Calculated properties

At the r²SCAN ΔSCF on r²SCAN+rVV10 geometries level, a surface Mg atom (bonded to 5 O, and to O of the adsorbate; level with the adsorbate-free surface's top heavy atom) beside intact adsorbed H2O on clean MgO(100) surface (coverage 0.71 per nm²) shows a Mg 2p3/2 chemical shift referenced to the substrate's own Mg 2p3/2 line of 0.60 eV, a Mg 2p3/2 XPS shift due to initial-state effects, measured from the substrate's own peak of 0.33 eV and a final-state relaxation term in BE(Mg 2p3/2) − BE(substrate Mg 2p3/2) of 0.27 eV.